DFT results

crystal; symmetry; functional; remark; result; experimental value
MoF3; R-3c; DFT-r2SCAN; -; "largest atomic moment 1.68 μB; magnetisation 0.00 T; lead of parallel spins over the best other order -40 meV per magnetic atom"; ordered moment 3 μB (rhombohedral VF3 type, for Mo, approximate, neutron diffraction)
MnCd; Pm-3m, #221; DFT-r2SCAN; the magnetic order is undecided; "largest atomic moment 4.16 μB; magnetisation 1.32 T; size of the spin polarisation at Fermi level 40 %; lead of parallel spins over the best other order 1 meV per magnetic atom"; -
NpRu6Al5; C2/m, #12; DFT-r2SCAN; -; "largest atomic moment 2.09 μB; magnetisation 0.10 T; size of the spin polarisation at Fermi level 18 %; lead of parallel spins over the best other order 5 meV per magnetic atom"; -
MgAlCrS4; Imma, #74; DFT-r2SCAN; -; "largest atomic moment 2.78 μB; magnetisation 0.00 T; lead of parallel spins over the best other order -7 meV per magnetic atom"; -